crystal & space group & system & functional & remark & result \\
\hline
ScAl$_2$Ga$_2$N$_5$ & I$\bar{4}$m2, #119 & -1% biaxial strain in the (001) plane & DFT (PBEsol) & - & energy relative to the unstrained cell 1.770 meV/atom; mean in-plane stress, positive in tension -2.397 GPa \\
VPd$_7$ & I4/mmm, #139 & +2% biaxial strain in the (110) plane & DFT (PBEsol) & - & energy relative to the unstrained cell 12.78 meV/atom; mean in-plane stress, positive in tension 6.951 GPa \\
Al$_5$Ga$_3$N$_8$ & C222, #21 & -0.75% uniaxial strain along [100] & PET-MAD-S 1.6 (machine-learned potential) & - & energy relative to the unstrained cell 0.733 meV/atom; uniaxial stress, positive in tension -3.623 GPa \\
CdMgSe$_2$ & P3m1, #156 & +1.2% shear strain between [11-20] and [1-100] & DFT (PBEsol) & - & energy relative to the unstrained cell 0.177 meV/atom; shear stress 0.168 GPa \\
Sc$_4$AsS$_4$ & C2/m, #12 & +4.5% uniaxial strain along [100] & MACE-MPA-0 (machine-learned potential) & - & energy relative to the unstrained cell 11.60 meV/atom; uniaxial stress, positive in tension 3.937 GPa \\
Cd$_5$HgS$_3$TeSe$_2$ & Cm, #8 & -1.6% biaxial strain in the (001) plane & DFT (r2SCAN) & - & energy relative to the unstrained cell 3.209 meV/atom; mean in-plane stress, positive in tension -1.054 GPa \\
CoNb$_6$ & I4/mmm, #139 & +1.5% uniaxial strain along [001], other dimensions held & PET-MAD-S 1.6 (machine-learned potential) & - & energy relative to the unstrained cell 2.227 meV/atom; uniaxial stress, positive in tension 2.876 GPa \\
Ru$_2$CoNiSi$_4$ & Cmmm, #65 & +1.5% biaxial strain in the (010) plane, other dimensions held & DFT (PBEsol) & - & energy relative to the unstrained cell 8.090 meV/atom; mean in-plane stress, positive in tension 7.271 GPa \\
Ag2Te3 & Fdd2 & +3.6% shear strain between [001] and [100] & DFT (r2SCAN) & - & energy relative to the unstrained cell 2.284 meV/atom; shear stress 0.645 GPa \\
Bi$_2$GeO$_5$ & Cmc2$_1$, #36 & -1.5% biaxial strain in the (001) plane & DFT (PBEsol) & - & energy relative to the unstrained cell 4.142 meV/atom; mean in-plane stress, positive in tension -2.936 GPa \\
BaVO$_3$ & Pm$\bar{3}$m, #221 & +1.5% uniaxial strain along [111] & MACE-MPA-0 (machine-learned potential) & - & energy relative to the unstrained cell 2.193 meV/atom; uniaxial stress, positive in tension 3.600 GPa \\
B20 cobalt monosilicide & P2$_1$3, #198 & +2% uniaxial strain along [111] & hybrid DFT (HSE06) & - & energy relative to the unstrained cell 3.830 meV/atom; uniaxial stress, positive in tension 5.847 GPa \\
Y$_3$PSb$_2$ & P$\bar{3}$m1, #164 & +0.75% biaxial strain in the (0001) plane & PET-OMAD-S (machine-learned potential) & - & energy relative to the unstrained cell 0.944 meV/atom; mean in-plane stress, positive in tension 0.772 GPa \\
Cd$_3$Hg$_2$SSe$_4$ & R3m, #160 & +2% uniaxial strain along [0001] & PET-MAD-S 1.6 (machine-learned potential) & - & energy relative to the unstrained cell 1.954 meV/atom; uniaxial stress, positive in tension 1.147 GPa \\
SnS2 & - & sheet, +2% biaxial strain in its plane & DFT-LDA & - & energy relative to the unstrained cell 8.949 meV/atom; mean in-plane stress, positive in tension 1.808 N/m \\
Ag$_2$Al & Cmmm, #65 & +1% uniaxial strain along [010] & EAM (force field) & doubtful: it relaxed to a cell whose proportions differ from the given one's by over 8% & energy relative to the unstrained cell 0.275 meV/atom; uniaxial stress, positive in tension 0.522 GPa \\